C₂₀H₂₆FNO₂ (space group P1) / r2SCAN+rVV10 / computed smallest direct gap 4.39 eV
TiRb₂Se₂S (space group P1̄) / hybrid DFT (HSE06) / computed smallest direct gap 2.22 eV / computed E_gap with SO coupling 2.19 eV
HoTmO₂CN₂ (space group P3m1) / DFT (r2SCAN) (remark: 4f levels left out) / computed smallest direct gap 4.41 eV
AcLaNa₂S₄ (space group P2/m) / hybrid DFT (HSE06) / computed smallest direct gap 3.48 eV / computed E_gap with SO coupling 3.41 eV / computed smallest direct gap including spin–orbit coupling (SOC) 3.46 eV
CsCaCO₃F (space group P6̄2m) / hybrid DFT (HSE06) / computed smallest direct gap 6.38 eV / computed E_gap with SO coupling 6.39 eV
MnY₃S₆ (space group Cmc2₁) / hybrid DFT (HSE06) / computed smallest direct gap 0.85 eV
NbCrCa₂O₆ (space group Fm3̄m) / hybrid DFT (HSE06) / computed smallest direct gap 3.47 eV
AuK₂P (space group Cmcm) / hybrid DFT (HSE06) / computed smallest direct gap 1.49 eV / computed E_gap with SO coupling 1.40 eV / computed smallest direct gap including spin–orbit coupling (SOC) 1.40 eV
PaMn₂K₃Se₆ (space group C2/m) / hybrid DFT (HSE06) / computed smallest direct gap 2.53 eV / computed E_gap with SO coupling 2.37 eV
CsNa2VSe4 (space group I-42m) / hybrid DFT (HSE06) / computed smallest direct gap 1.96 eV / computed E_gap with SO coupling 1.90 eV
C₁₃H₁₃N₃OS (space group P2₁) / hybrid DFT (HSE06) / computed smallest direct gap 2.93 eV / computed E_gap with SO coupling 2.93 eV
Ac₂TeSF₂ (space group P3̄m1) / hybrid DFT (HSE06) / computed smallest direct gap 2.33 eV / computed E_gap with SO coupling 2.02 eV / computed smallest direct gap including spin–orbit coupling (SOC) 2.02 eV
Na2CaPaS4 (space group P2/m) / hybrid DFT (HSE06) / computed smallest direct gap 2.07 eV
CaK₂I₂Br₂ (space group Immm) / hybrid DFT (HSE06) / computed smallest direct gap 4.09 eV / computed E_gap with SO coupling 3.92 eV / computed smallest direct gap including spin–orbit coupling (SOC) 3.92 eV
LiZnAlF6 (space group P-31c) / DFT (r2SCAN) / computed smallest direct gap 6.68 eV
CoMnP₂O₈ (space group P1) / hybrid DFT (HSE06) / computed smallest direct gap 2.19 eV
tetragonal PdF₂ / hybrid DFT (HSE06) / computed smallest direct gap 3.23 eV
C18H12Lu2O14 (space group P-1) / hybrid DFT (HSE06) / computed smallest direct gap 4.33 eV / computed E_gap with SO coupling 4.31 eV
HgSiSe₃ (space group P1̄) / r2SCAN+rVV10 / computed smallest direct gap 1.70 eV / computed E_gap with SO coupling 1.65 eV
PtPdCuS₄ (space group Imma) / hybrid DFT (HSE06) / computed smallest direct gap 0.55 eV
Rb₃TeSe (space group P6̄) / r2SCAN+rVV10 / computed smallest direct gap 1.74 eV / computed E_gap with SO coupling 1.19 eV
Er₂BaS₄ (space group Pnma) / hybrid DFT (HSE06) (remark: 4f levels left out) / computed smallest direct gap 2.63 eV
AuLi₅O₄ (space group C2/m) / hybrid DFT (HSE06) / computed smallest direct gap 3.78 eV / computed E_gap with SO coupling 3.83 eV / computed smallest direct gap including spin–orbit coupling (SOC) 3.83 eV
C₁₁H₁₁CaNO₇ (space group P1̄) / hybrid DFT (HSE06) / computed smallest direct gap 3.05 eV / computed E_gap with SO coupling 3.05 eV
PtGeO4 (space group Cmmm) / hybrid DFT (HSE06) / computed smallest direct gap 1.25 eV / computed E_gap with SO coupling 1.55 eV / computed smallest direct gap including spin–orbit coupling (SOC) 1.55 eV
C₁₂H₁₃Br₂OP (space group Cc) / hybrid DFT (HSE06) / computed smallest direct gap 4.53 eV / computed E_gap with SO coupling 4.50 eV
spinel MgY₂S₄ / hybrid DFT (HSE06) / computed smallest direct gap 2.78 eV / computed E_gap with SO coupling 2.75 eV; vs experiment: MgY2S4 (phase not stated): band gap = 2.38 eV (monoclinic)
SnSi₇N₁₀ (space group Pc) / hybrid DFT (HSE06) / computed smallest direct gap 4.14 eV / computed E_gap with SO coupling 3.72 eV / computed smallest direct gap including spin–orbit coupling (SOC) 4.10 eV
ZrGa₂Ba₃O₈ (space group P3̄m1) / hybrid DFT (HSE06) / computed smallest direct gap 5.46 eV / computed E_gap with SO coupling 5.42 eV
Al₄NiZnO₈ (space group R3m) / hybrid DFT (HSE06) / computed smallest direct gap 4.32 eV
UAg₂Rb₃Cl₉ (space group C2/m) / hybrid DFT (HSE06) / computed smallest direct gap 2.19 eV
Sr3GeS4 (space group Pmn21) / r2SCAN+rVV10 / computed smallest direct gap 2.33 eV